DFT results

Within PET-OMAD-S (machine-learned potential), a neutral cadmium vacancy (V(Cd)) (site 1 of 6) in Cd6HgTe7 (cadmium mercury telluride) in P1 (28 atoms per supercell, pure elements as reference) is found to have an energy of formation of 2.23 eV.